First-principles data

1. Nb2MoZn (P4/mmm): PET-OMat-S (machine-learned potential) elastic constant C44 50.60 GPa, Poisson's ratio (Hill average) 0.339, longitudinal speed of sound in a polycrystal 5.300 km/s, transverse speed of sound in a polycrystal 2.618 km/s, elastic Debye temperature 342.2 K
2. InAl4P3As2 (I-4m2), in the unit cell of InGa4P3As2: PET-MAD-S 1.6 (machine-learned potential) lowest optical phonon at the zone centre (negative if imaginary) 58.92 cm⁻¹
3. InAl2N3 (P-3m1): DFT-PBEsol (remark: without LO-TO splitting) highest zone-center phonon 701 cm-1
4. CSi4 (Imm2): PET-OMat-S (machine-learned potential) volume 15.7 Å³/atom
5. Au3In (Pm-3m): DFT-r2SCAN density 15.89 g/cm³, mean distance to the nearest neighbour 2.965 Å, lattice constant a 4.194 Å, mean distance from the Au site to its 12 nearest neighbours 2.965 Å
6. SrMg2Zn2Ga2 (R-3m): optB88-vdW density of states within about 0.2 eV of the Fermi level 0.273 states/eV per atom
7. In3GaP3Sb (R3m): PET-OMat-S (machine-learned potential) volume 27.3 Å³/atom
8. CTiV (P3m1), (1,1) superlattice: DFT-PBEsol volume 11.6 Å³/atom
9. Cd4HgZnTe6 (P3m1): optB88-vdW (remark: doubtful: the gap is so narrow that the bands may be crossed or inverted) calculated smallest direct gap 0.143 eV
10. D019 Sc3In: DFT-HSE06 formation energy -0.34 eV/atom
11. Cu2ZnIn2Se4S (Cm): DFT-r2SCAN formation energy -0.63 eV/atom
12. LiZrIn6 (P4/mmm): DFT-PBEsol bulk modulus 61 GPa
13. Mg4Bi2AsPO12 (Amm2), at 3 GPa: DFT-PBEsol calculated band gap 3.61 eV
14. Li5HF4 (R-3m), +1% (0001) biaxial strain: DFT-r2SCAN lattice constant a 2.851 Å, lattice constant c 34.58 Å, density 2.286 g/cm³, mean distance to the nearest neighbour 2.008 Å, shortest distance from F to its first shell of neighbours 2.005 Å, longest distance from F to its first shell of neighbours 2.006 Å
15. MgHfAu2Si2 (P-6m2): MACE-MPA-0 (machine-learned potential) bulk modulus 107 GPa
16. BaRuN (P42/mmc): MS-B86bl calculated band gap 0.00 eV
17. BaRhGa (P4/nmm): LDA+U density of states within about 0.2 eV of the Fermi level 0.395 states/eV per atom
18. LaLuNb2O8 (Cm): DFT-PBEsol (remark: doubtful) hole mass (harmonic mean over directions) 2.891 m_e
19. MgHfIrGa (F-43m): DFT (LDA) volume 15.5 Å³/atom
20. SrCaNi2Zn (Imm2), in the unit cell of SrCaPd2Zn: DFT (LDA) density of states within about 0.2 eV of the Fermi level 0.567 states/eV per atom
21. CoGe2N2S2 (C2/m), at a pressure of 2 GPa: r2SCAN+rVV10 density of states within about 0.2 eV of the Fermi level 0.328 states/eV per atom
22. ZrTiNbAu (P4mm): PET-OMat-S (machine-learned potential) shear modulus (Hill average) 39.28 GPa, Young's modulus (Hill average) 106.9 GPa, elastic constant C11 160.7 GPa, elastic constant C12 126.2 GPa, elastic constant C13 105.4 GPa, elastic constant C33 162.6 GPa
23. KLi6AsO6 (R-3m): PET-OMAD-S (machine-learned potential) volume 9.3 Å³/atom
24. ordered Ti0.5Zr0.5B (Amm2): SevenNet-l3i5 (machine-learned potential) volume 12.2 Å³/atom
25. ZrAu2Al (P6_3/mmc): HSEsol calculated band gap 0.00 eV
26. ordered Cd0.75Zn0.25S (P-43m), at a pressure of 3 GPa: B3LYP calculated band gap 2.76 eV
27. TaW2NbP4 (P-6m2): DFT-r2SCAN density of states within about 0.2 eV of the Fermi level 0.429 states/eV per atom
28. Ba2CdIn (Fm-3m): SCAN+rVV10 calculated band gap 0.00 eV
29. AlB3N4 (P-4m2), at a pressure of 12 GPa: DFT-HSE06 calculated band gap 4.75 eV
30. MoAlB4 (P6/mmm), -1.6% uniaxial strain along [1-100]: DFT-PBEsol volume 8.4 Å³/atom
31. Ni3SnN (Pm-3m), -3% (111) biaxial strain: HISS (remark: doubtful: the k-mesh, or the interpolation on it, may be too coarse) energy relative to the unstrained cell 0.649 meV/atom, mean in-plane stress, positive in tension -3.558 GPa
32. Ti2Pd2GeSi (R3m), -1.2% biaxial strain in the (0001) plane: DFT-r2SCAN (remark: without LO-TO splitting) highest zone-center phonon 319 cm-1